| compound | symmetry | functional | lattice vibrational free energy at 50 K [meV/atom] | lattice vibrational free energy at 100 K [meV/atom] | lattice vibrational free energy at 200 K [meV/atom] | lattice vibrational free energy at 298 K [meV/atom] | lattice vibrational free energy at 600 K [meV/atom] | lattice vibrational free energy at 1000 K [meV/atom] |
|---|---|---|---|---|---|---|---|---|
| Cs2K2RuO4 | C2/m | r2SCAN | 40 | 36 | 16 | -14 | -146 | -378 |